Calculated properties

Within PBEsol, Ag4PdCuSn2 (space group Pm) is found to have an a-axis length of 4.989 Å, a unit-cell edge length b of 4.649 Å, a cell parameter along the c axis of 5.856 Å, a ρ of 10.26 g/cc, an average distance from each atom to its closest neighbor of 2.807 Å and a conventional unit cell angle β of 90.02 degrees. Within PBE, Bi2CdS4 (space group I-42d) is found to have an a-axis length of 9.569 Å, a cell parameter along the c axis of 8.265 Å, a ρ of 5.780 g/cc, an average distance from each atom to its closest neighbor of 2.633 Å, a smallest first-neighbour distance of cadmium of 2.598 Å and a longest center-to-vertex distance in the Cd coordination polyhedron of 2.598 Å. Within PBE, briartite (Cu2FeGeS4) (remark: not the ground state) is found to have an a-axis length of 5.332 Å, a cell parameter along the c axis of 10.57 Å, a ρ of 4.241 g/cc, an average distance from each atom to its closest neighbor of 2.300 Å, a smallest first-neighbour distance of iron of 2.301 Å and a longest center-to-vertex distance in the Fe coordination polyhedron of 2.301 Å. Experiment gives it a = 5.335 Å (tetragonal) and a density of 4.26 g/cm³ (tetragonal, X-ray density). Within PBEsol, SiGe (space group P3m1) (+1% biaxial strain in the (0001) plane) is found to have an a-axis length of 3.962 Å, a cell parameter along the c axis of 12.81 Å, a ρ of 3.842 g/cc, an average distance from each atom to its closest neighbor of 2.395 Å, a smallest first-neighbour distance of silicon of 2.350 Å and a longest center-to-vertex distance in the Si coordination polyhedron of 2.426 Å.